{"compound": "tetragonal Mn3Li5P4", "space_group": "I-42m", "method": "r2SCAN", "E_form [eV per atom]": -0.74}
{"compound": "Ba3Ga2O5Cl2", "space_group": "I4/mmm", "method": "r2SCAN+rVV10", "E_form [eV per atom]": -2.68}
{"compound": "Ba4Zr5O8N4", "space_group": "I4/mmm", "method": "r2SCAN+rVV10", "E_form [eV per atom]": -2.97}
{"compound": "SrCa5P4", "space_group": "C2", "method": "LAK", "E_form [eV per atom]": -1.25}
{"compound": "chalcopyrite AgTlSe2", "method": "HSE06", "E_form [eV per atom]": -0.27}
{"compound": "U5Ge3", "space_group": "P63/mcm", "method": "PBE", "E_form [eV per atom]": -0.04, "experiment": "formation enthalpy -56.2 kcal/mol, or -0.305 eV/atom (298 K)"}
{"compound": "orthorhombic Na2H2O", "space_group": "Pma2", "method": "PBE", "E_form [eV per atom]": -0.84}
{"compound": "La2TaSbO8", "space_group": "I-4", "method": "HSE06", "E_form [eV per atom]": -2.86}
{"compound": "orthorhombic ZnAc2Rb2Te5", "space_group": "Cmcm", "method": "r2SCAN+rVV10", "E_form [eV per atom]": -1.48}
{"compound": "triclinic VCrO3", "space_group": "P-1", "method": "r2SCAN+U", "E_form [eV per atom]": -2.41}
{"compound": "tetragonal Ag2Rb2F5", "space_group": "P4/mmm", "method": "r2SCAN", "E_form [eV per atom]": -2.03}
{"compound": "tetragonal Th3O4S2", "space_group": "P4/nmm", "method": "r2SCAN+rVV10", "E_form [eV per atom]": -3.69}
{"compound": "CsVF3", "space_group": "P63/mmc", "method": "r2SCAN+rVV10", "E_form [eV per atom]": -3.08}
{"compound": "tetragonal ordered Mg0.2Cd0.8S", "space_group": "I-4", "method": "HSEsol", "E_form [eV per atom]": -0.92}
{"compound": "orthorhombic V2TiS4", "space_group": "Pmna", "method": "r2SCAN", "E_form [eV per atom]": -1.41}
{"compound": "CsHg4P3", "space_group": "P4/mmm", "method": "r2SCAN+rVV10", "E_form [eV per atom]": 0.06}
{"compound": "triclinic AlFeCa2O5", "space_group": "P1", "method": "r2SCAN", "E_form [eV per atom]": -2.85, "experiment": "Ca4Al2Fe2O10 (Ima2): formation enthalpy -5070 kJ/mol, or -2.919 eV/atom (298 K)"}
{"compound": "rhombohedral Mn4As2Te", "space_group": "R-3m", "method": "r2SCAN+rVV10", "E_form [eV per atom]": -0.44}
{"compound": "rammelsbergite (NiAs2)", "method": "PBE", "E_form [eV per atom]": -0.26}
{"compound": "RbPbBiF6", "space_group": "P3", "method": "r2SCAN", "E_form [eV per atom]": -2.69}
{"compound": "hexagonal Sn2CaP2", "space_group": "P6_3/mmc", "method": "r2SCAN", "E_form [eV per atom]": -0.56}
{"compound": "orthorhombic PtRh5Ni3", "space_group": "Imm2", "method": "PBEsol", "E_form [eV per atom]": 0.02}
{"compound": "hexagonal VH2", "space_group": "P6_3/mmc", "method": "r2SCAN", "E_form [eV per atom]": -0.18}
{"compound": "NaLiEu2As2", "space_group": "Ibam", "method": "r2SCAN", "E_form [eV per atom]": -1.08}
{"compound": "monoclinic LuRb3I6", "space_group": "C2", "method": "r2SCAN+rVV10", "E_form [eV per atom]": -1.61}
{"compound": "Rb2PtTe2", "space_group": "Immm", "method": "r2SCAN", "E_form [eV per atom]": -0.97}
{"compound": "orthorhombic HfCs2Te2Se", "space_group": "Cmc2_1", "method": "r2SCAN", "E_form [eV per atom]": -1.34}
{"compound": "trigonal Al2RuNi3Ce2", "space_group": "P3m1", "method": "r2SCAN", "E_form [eV per atom]": -0.46}
{"compound": "Sr2GaTaO6", "space_group": "C2/m", "method": "r2SCAN+rVV10", "E_form [eV per atom]": -3.12}
{"compound": "LuMn2O5", "space_group": "Pbam", "method": "r2SCAN+U", "E_form [eV per atom]": -2.65}
{"compound": "orthorhombic AuLu3O4", "space_group": "Cmcm", "method": "r2SCAN", "E_form [eV per atom]": -3.21}
{"compound": "rhombohedral ZrCaAsN", "space_group": "R-3m", "method": "r2SCAN", "E_form [eV per atom]": -1.38}